Simulation summary

According to GFN1-xTB (tight binding), hexagonal ordered W₀.₅Mo₀.₅S₂ (P6̄m2, #187) (uniaxial strain ∥ [112̄0]: +3%) (remark: doubtful: it relaxed to a cell whose proportions differ from the given one's by over 8%) has an atomic volume of 18 A^3/atom.

At the DFT (PBE) level, trigonal B₂NP (P3m1, #156) shows a unit-cell parameter a of 2.897 Å, a lattice parameter c of 4.871 Å, a density ρ of 3.124 g/cm^3, a nearest-neighbor distance averaged over all atoms of 1.700 Å, a smallest first-neighbour distance of phosphorus of 1.852 Å and a longest P–neighbour distance in the first coordination sphere of 1.979 Å.

At the MACE-MPA-0 (machine-learned potential) level, orthorhombic Cl₆MnPb (Pmma, #51) (remark: doubtful: it includes the strain energy of another functional's geometry) shows a ΔHf of -0.9 eV/atom.

At the r2SCAN meta-GGA level, orthorhombic AlMo₃Nb₃Pt (Pmm2, #25) shows a near-Fermi-level density of states (DOS, window half-width ≈ 0.2 eV) of 1.052 states/eV per atom.

At the rSCAN level, hexagonal AgCaGe (P6̄2m, #189) ((0001) in-plane biaxial strain of +1%) shows an atomic volume of 22 A^3/atom.

According to DFT (PBE), monoclinic ordered Zr₀.₅Ti₀.₅O₂ (P2/c, #13) (remark: doubtful) has an orientationally averaged effective hole mass (harmonic average) of 1.745 m_e.

At the r2SCAN+rVV10 level, hexagonal MoSe₄V (P6̄m2, #187) (using the NbMoSe₄ cell parameters) shows a net spin moment of 0.2 μB per atom.

According to DFT (PBEsol), rhombohedral ordered HgSe₀.₅Te₀.₅ (R3̄m, #166) has a near-Fermi-level density of states (DOS, window half-width ≈ 0.2 eV) of 0.567 states/eV per atom and an average electron speed at the Fermi level of 6.747 10⁵ m/s.

According to PBE+D3(BJ), trigonal Ge₃S₅Se (P3m1, #156) has an arithmetic mean of the Voigt and Reuss shear moduli of 23.19 GPa, a Young's modulus (Voigt–Reuss–Hill average) of 58.27 GPa, a C11 of 136.5 GPa, a C12 of 48.10 GPa, a C13 of 13.44 GPa and a C33 of 32.88 GPa.

At the r2SCAN meta-GGA level, tetragonal Ba₄O₁₂SbScTa₂ (P4/mmm, #123) (uniaxial strain ∥ [110]: -2%) shows a near-Fermi-level density of states (DOS, window half-width ≈ 0.4 eV) of 0.132 states/eV per atom.

At the DFT (PBE) level, Mn3Co3Ga2 (R-3m) (remark: doubtful) shows a net spin moment of 0.3 μB per atom.

At the DFT (PBE) level, TiVP4O14 (P1) (-2% biaxial strain in the (001) plane) shows a largest on-site spin moment of 0.781 μB, a strain energy per atom of 3.808 meV per atom and an average in-plane stress (σxx + σyy)/2 (tensile > 0) of -2.244 GPa.

According to revTPSS, orthorhombic LiO₄Sn₃ (Cmmm, #65) (under an applied pressure of 20 GPa) (remark: doubtful: it relaxed to a cell whose proportions differ from the given one's by over 8%) has an atomic volume of 12 A^3/atom.

At the rev-vdW-DF2 level, tetragonal SiSnTe (P4/nmm, #129) ((001) in-plane biaxial strain of +2.4%) shows a near-Fermi-level density of states (DOS, window half-width ≈ 0.2 eV) of 0.465 states/eV per atom and an average in-plane stress (σxx + σyy)/2 (tensile > 0) of 2.265 GPa.

At the PET-OMat-S (machine-learned potential) level, GaBAsSb (Pmm2) shows a ΔHf of 0.2 eV/atom.

According to DFT (PBE), trigonal AsCdGeN (P3m1, #156) (using the CdGeNSb cell parameters) (remark: without LO-TO splitting) has an ω_max(Γ) of 607 cm⁻¹.